First-principles data

At the DFT-PBEsol level, Al2TeS [P4/mmm, no. 123] (remark: without LO-TO splitting) shows a highest-frequency Γ mode without LO–TO splitting of 292 cm^-1.